First-principles data

amorphous oxide with a metal composition of In:Ga:Zn = 4:2:3, In atom (bonded to 6 O; 2.78 Å from the defect) at interstitial H (charge -1; as a hydroxyl; nearest metals In at 2.6 Å, In at 2.7 Å, In at 2.8 Å, In at 2.8 Å and Zn at 3.1 Å)
functional: DFT-r2SCAN
remark: not checked against measurements; a learned potential made the glass; it may ionize in a larger cell; metals trap two of the electrons, and in HSE06 such forms are almost never as stable as charge +1; includes a lasting rearrangement of the glass; without the cell's charged background, about 0.2 eV higher per unit of positive charge; with the core hole its sign may differ
initial-state In 1s core-level shift (CLS) from the mean In binding energy in the defect-free film: -0.47 eV
initial-state ΔBE(In 1s) vs. the same atom without the defect: -0.04 eV

a-Ga-Zn-O (cation ratio Ga:Zn = 2:1), Ga atom (neighbours O at 1.82, 1.87, 1.92 and 1.96 Å; nearest metal Ga at 3.03 Å; 2.44 Å from the defect) at an O vacancy (charge +2; the missing O was bonded to 3 Ga; nearest metals Ga at 2.0 Å, Ga at 2.2 Å, Ga at 2.4 Å, Zn at 3.1 Å and Ga at 3.1 Å)
functional: r2SCAN ΔSCF
remark: not checked against measurements; a learned potential made the glass; without the cell's charged background, about 0.2 eV higher per unit of positive charge
XPS chemical shift ΔEb of the Ga 2p level relative to its mean in the defect-free film: 1.04 eV

TiCl4 + CH3OH → Ti(CH3O)Cl3 + HCl (gas-phase protonolysis)
functional: ωB97X-D3(BJ)
Ti–Cl bond distance (reacting bond, first reactant): 2.16 angstrom
Mayer bond index for the Ti-Cl bond that reacts in the first reactant: 1.20
atomic charge of Ti in the first reactant from Hirshfeld population analysis: 0.42 e
r(H-O) for the reacting bond of reactant 2: 0.96 angstrom
H-O Mayer BO (reacting bond, reactant 2): 0.98

amorphous oxide with a metal composition of In:Ga:Zn = 2:2:1, Ga atom (neighbours O at 1.84, 1.85, 1.86 and 1.89 Å; nearest metal Ga at 2.97 Å; 2.32 Å from the defect) at interstitial H (charge +1; as a hydroxyl; nearest metals Ga at 2.3 Å, Zn at 2.6 Å, Ga at 2.9 Å, In at 3.1 Å and Ga at 3.2 Å)
functional: HSE06 on r2SCAN geometries
remark: such values missed their lab check; a learned potential made the glass; includes a lasting rearrangement of the glass
⁷¹Ga quadrupolar coupling constant C_Q: 15.2 MHz
quadrupole asymmetry parameter η: 0.13